Simulation summary

We ran r2SCAN meta-GGA on SrAu$_2$SnS$_4$ (I222) and found that its electron band mass is 0.42 mₑ.

When W5Mo3 (R32) is calculated with r2SCAN meta-GGA, the density of electronic states g(E) within roughly 0.4 eV on either side of the Fermi level is 0.460 states/eV per atom.

When a neutral vacancy on the Te sublattice (V$_{Te}$) (site 6 of 10) in Ge$_2$Bi$_2$Te$_5$ (P1) (supercell size: 36 atoms, reference: pure elements) is calculated with DFT (PBEsol), the E$_{form}$ is 1.42 eV.

When a Be atom occupying a Mg lattice site (Be$_{Mg}$) in anti-bixbyite magnesium nitride (1 in every 24 substituted) is calculated with r2SCAN meta-GGA, the lattice parameter a is 9.884 Å and the change in average atomic volume is -1.459 %.

When an I atom occupying a Se lattice site (I$_{Se}$) in 2H-niobium diselenide (1 in every 16 substituted) is calculated with rev-vdW-DF2 (remark: doubtful: the cells may differ in a second way, such as a distortion that only some of them made, so their differences needn't come from the stated change), the density of electronic states g(E) within roughly 0.4 eV on either side of the Fermi level is 0.634 states/eV per atom.

When a Se atom occupying a Zn lattice site (Se$_{Zn}$) in zinc aluminate spinel (Fd$\bar{3}$m) (Se doping level: 12.5%) is calculated with HSE06 hybrid DFT, the lattice parameter a is 8.131 Å, the average distance from the dopant site to its 4 nearest neighbors is 2.142 Å and the change in average atomic volume is 1.862 %.

When Y$_3$Pt$_2$AuZn$_3$ (P$\bar{6}$2m) is calculated with DFT (PBEsol) (remark: without LO-TO splitting), the highest phonon wavenumber at q = 0 (without LO–TO splitting) is 188 cm⁻¹.

We ran HSE06 hybrid DFT on CaBiO$_2$I(110) (Cmcm) (5.2-Å-thick slab) and found that its surface energy γ is 0.54 J m-2.